DFT results

| compound | space group | case | functional | remark | result |
|---|---|---|---|---|---|
| InGa6P7 | Imm2 | +0.8% biaxial strain in the (001) plane | PBEsol | without LO-TO splitting | top zone-centre optical mode 376 1/cm |
| MoNi | P4/mmm, no. 123 | - | HSE06 | - | Debye temperature (elastic) 469.0 K |
| Al3GaInP5 | Imm2, no. 44 | - | optB88-vdW | doubtful | electron band mass 0.27 mₑ |
| Li3Pd4Sc | Im-3m, no. 229 | - | PBEsol | - | V/N 14.0 Å³/atom |